First-principles data

r2SCAN+rVV10 with HSE06 band edges predicts that orthorhombic Bi2GeO5(100) with a cubic zinc sulfide (100) overlayer has a valence offset (film less substrate) of 1.84 eV and a conduction offset (film less substrate) of 1.71 eV.
r²SCAN gives W2Be (space group I4/mcm) a density of 16.00 g/cm³, an energy above competing phases of 56 meV/atom, a cohesive energy of 6.68 eV/atom and a states at Fermi level of 0.31 per eV per atom.
r2SCAN+rVV10 predicts that cubic calcium selenide (100) covered by hexagonal niobium nitride (10-12) has a shortest distance across of 2.39 Å and an interface dipole of 0.975 eV.
r2SCAN+rVV10 gives cubic carbon(111) covered by cubic boron nitride (110), lattice match 3 a shortest distance across of 1.44 Å.
r2SCAN+rVV10 predicts that hexagonal aluminum nitride (11-20) covered by orthorhombic Ru4Si3(001), lattice match 2 has a shortest distance across of 1.80 Å and an interface dipole of 0.437 eV.
r2SCAN+rVV10 with HSE06 band edges predicts that the monolayer molybdenum ditelluride/graphite interface (remark: this method failed a lab check: a barrier's change between two contacts, against spectra) has an electron barrier of 0.882 eV and a hole barrier of 0.494 eV.
r2SCAN+rVV10 gives Fm-3m Al(100) on P-43m Cu3TaTe4(100) (remark: this method failed a lab check: work of separation) a work of separation of 0.793 J/m².
r2SCAN+rVV10 gives cubic magnesium oxide (100) covered by tetragonal dinickel boride (110) (remark: this method failed a lab check: work of separation) a work of separation of 1.20 J/m².
r2SCAN+rVV10 with HSE06 band edges gives Fm-3m CsF(100) on Fm-3m SrS(100), fit 2 a valence offset (film less substrate) of -3.04 eV and a conduction offset (film less substrate) of 0.886 eV.
r2SCAN+rVV10 gives tetragonal Mn2Au(001) covered by cubic NdPt2(100) a work of separation of 3.36 J/m², a shortest distance across of 2.47 Å and a contact potential of 0.292 eV.
r2SCAN+rVV10 with HSE06 band edges predicts that tetragonal thorium oxyselenide (001) with a cubic sodium chloride (100) overlayer has a valence offset (film less substrate) of -2.32 eV and a conduction offset (film less substrate) of 3.06 eV.
r2SCAN+rVV10 with HSE06 band edges predicts that Fm-3m NaI(110) on F-43m BP(110), fit 2 has a valence offset (film less substrate) of -1.58 eV and a conduction offset (film less substrate) of 0.941 eV.
r2SCAN+rVV10 gives orthorhombic iron diarsenide (101) covered by cubic aluminum antimonide (100) a work of separation of 2.06 J/m², a shortest distance across of 2.46 Å and an interface dipole of 0.496 eV.
r2SCAN with hybrid band edges gives a-Ta0.9Zr0.1O1.49N0.64 deposited on 4H-SiC (remark: a learned potential made the glass) a hole barrier of 0.985 eV.
r2SCAN+rVV10 with HSE06 band edges gives Fm-3m Ca(100) on Fm-3m BaO(100) (remark: this method failed a lab check: a barrier's change between two metals on one substrate) an electron barrier of 0.0498 eV and a hole barrier of 3.18 eV.
r2SCAN+rVV10 gives MgHf6B8C3 (space group P-3m1) a magnetic moment of 0.00 μB per atom.
r²SCAN predicts that Bi2Cd2O7 (space group Fd-3m) has a formation energy of -1.03 eV per atom.
r2SCAN+rVV10 predicts that orthorhombic osmium diphosphide (101) covered by cubic cadmium sulfide (100) has a work of separation of 1.67 J/m², a shortest distance across of 2.12 Å and an interface dipole of 1.22 eV.
r2SCAN+rVV10 gives monoclinic gallium(III) selenide (010) covered by cubic copper(I) chloride (110) a work of separation of 0.828 J/m², a shortest distance across of 2.22 Å and an interface dipole of 0.544 eV.
r²SCAN gives Fe5Co4Al (space group P4/mmm) a magnetic moment of 0.00 μB per atom.
r2SCAN+rVV10 with HSE06 band edges gives tetragonal Ca4Bi2O(001) with a cubic potassium bromide (100) overlayer a valence offset (film less substrate) of -4.42 eV and a conduction offset (film less substrate) of 0.173 eV.
r2SCAN+rVV10 with HSE06 band edges gives hexagonal potassium phosphide (10-10) with a cubic lithium oxide (111) overlayer, lattice match 2 a valence offset (film less substrate) of -2.60 eV and a conduction offset (film less substrate) of 3.19 eV.
r2SCAN+rVV10 with HSE06 band edges gives P63mc BeO(11-20) on F-43m SiC(110) a valence offset (film less substrate) of -3.21 eV and a conduction offset (film less substrate) of 4.16 eV.
r2SCAN+rVV10 with HSE06 band edges gives a cubic gold(100)/cubic potassium tantalate (100) Schottky contact (remark: this method failed a lab check: a barrier's change between two metals on one substrate) an electron barrier of 2.10 eV and a hole barrier of 1.33 eV.